Crystal & System & Functional & Iodine Bader net charge at a total defect charge of +1 [e] & Iodine Bader net charge at a total defect charge of 0 [e] & Iodine Bader net charge at a total defect charge of -1 [e] \\
\hline
2H-moly disulfide & I substituting for S & r²SCAN+rVV10 & -0.05 & -0.13 & -0.20 \\